First-principles data

Q: What does PBEsol give for InGa₃O₆ [R3, #146] (-1.6% biaxial strain in the (0001) plane)?
A: The strain normal to the (0001) plane is 1.350 %.

Task: estimate the PBE+D3(BJ) result for SnSSe [P6₃mc, #186] (-0.75% biaxial strain in the (0001) plane).
Answer: strain normal to the (0001) plane 0.549 %

Task: estimate the PBE result for WTi2V2C5 [R3m] (+0.8% biaxial strain in the (0001) plane).
Answer: strain normal to the (0001) plane -0.497 %

Q: What does r²SCAN+D3(BJ) give for Hf₂ZrTiSe₈ [P3̄m1, #164] (+2.4% biaxial strain in the (0001) plane)?
A: The strain normal to the (0001) plane is -1.175 %.